Calculated properties

According to r2SCAN, Sr2ErNpN4 in P2/m has a shortest Np–N distance of 2.17 Å, a shortest Er–N distance of 2.36 Å and a shortest Sr–N distance of 2.61 Å.

At the r2SCAN level, La2Pt4AuSb3 in P-4m2, #115 shows a 5d-projected electron count per La site in the occupied bands of 2.1, a barycentre of the filled part of the La 5d band referenced to the Fermi energy of -2.69 eV, a 4f-projected electron count per La site in the occupied bands of 0.2, a barycentre of the filled part of the La 4f band referenced to the Fermi energy of -1.96 eV, a 5d-projected electron count per Pt site in the occupied bands of 9.1 and a barycentre of the filled part of the Pt 5d band referenced to the Fermi energy of -3.56 eV.

According to r2SCAN, FeCo4 in C2/m, #12 has a bulk modulus B of 203 GPa.

According to r2SCAN+rVV10, K3NpTi2Te6 in C2/m, #12 has a saturation magnetization of 0.18 T.

At the r2SCAN+rVV10 level, SbAtBr2 in C2/m, #12 shows a hull distance of 24 meV atom⁻¹, a ρ_calc of 5.45 g/cc and a ΔHf (incl. SOC) of -0.469 eV atom⁻¹.

At the r2SCAN level, BaLa5In4 in P4/mmm, #123 shows a Bader volume averaged over Ba sites of 42.9 Å³, a Bader volume averaged over La sites of 31.9 Å³ and a Bader volume averaged over In sites of 36.7 Å³.

According to r2SCAN, TlAg2PdBr8 in P2/m has a ΘCW of 72 K.

At the r2SCAN level, Pt4ZnAl3 in I4/mmm shows an ε1 at 633 nm of -1.5 and an imaginary part of the dielectric function at 633 nm of 8.6.

At the r2SCAN+rVV10 level, C4H6CaN6O8P2 in P21/c, #14 shows a Bader volume averaged over Ca sites of 11.7 Å³, a Bader volume averaged over C sites of 4.3 Å³, a Bader volume averaged over P sites of 3.2 Å³, a Bader volume averaged over O sites of 18.9 Å³, a Bader volume averaged over N sites of 15.7 Å³ and a Bader volume averaged over H sites of 2.6 Å³.

According to r2SCAN shifted to the HSE06 gap, LaBiO4 in C2/c has a refractive index n (λ → ∞) of 2.18, an optical dielectric constant of 4.74, a refractive index at 589 nm of 2.30, a double refraction at long wavelengths of 0.074, a birefringence Δn at 589 nm of 0.080 and a direct optical absorption onset E_onset at 1 μm⁻¹ of 2.62 eV.

At the HSE06 level, Tl2CuI3 in Pnnm, #58 shows a computed smallest direct band-gap energy Eg,dir of 2.50 eV, a computed SOC-corrected band gap of 2.14 eV and a computed smallest direct gap including spin–orbit coupling (SOC) of 2.14 eV.

According to r2SCAN, NbRu3Ga2 in P4/mmm, #123 has a Drude plasma energy ħΩ_p of 4.42 eV, a r.m.s. Fermi speed of 5.87 ×10⁵ m/s, a ρ0λ product of 15.4 ×10⁻¹⁶ Ω m², a smallest principal plasma frequency of 3.93 eV, a largest principal plasma frequency of 4.64 eV and a product of resistivity and electron mean free path along the most favourable axis of 14.8 ×10⁻¹⁶ Ω m².

According to r2SCAN+rVV10, Ga2AlSb3 in I-4m2, #119 has a conduction-band effective mass of 0.11 m₀.

At the r2SCAN level, TiMoSi in Pnma, #62 shows a λ at the reflectance dip of 430 nm and a reflectivity at the dip of 50 %.

According to r2SCAN+rVV10, Y6BiSe5 in C2/m, #12 has a λ at the reflectance dip of 540 nm and a reflectivity at the dip of 17 %.

At the r2SCAN level, AuIn6Ge2 in P-62m shows a shortest In–Ge distance of 2.84 Å and a shortest Au–In distance of 2.90 Å.